DFT results

[rev-vdW-DF2] ZrPtS2Se2 (Pm), sheet, 2 layers (remark: doubtful): CBM depth below vacuum = 4.97 eV
[PBE] tetragonal GeSi9 (I-4, tetragonal), As_{Ge}, 1 out of 4: substitutional energy = 0.44 eV